DFT results

[r2SCAN] amorphous InGaZnO4, Ga atom (with a share of the trapped electrons; neighbours O at 1.85, 1.93 and 1.97 Å; nearest metal Zn at 2.42 Å; 1.53 Å from the defect) at an O vacancy (charge 0; the missing O was bonded to 1 Ga and 3 Zn; nearest metals Ga at 1.5 Å, Zn at 1.5 Å, Zn at 2.6 Å, Zn at 2.7 Å and Ga at 3.6 Å) (remark: not checked against measurements; a learned potential made the glass; with the core hole its sign may differ): Ga 1s BE shift (initial state only) vs. mean Ga BE of the defect-free film = 0.15 eV, initial-state gallium 1s core-electron binding energy minus that of the same atom without the defect = -0.01 eV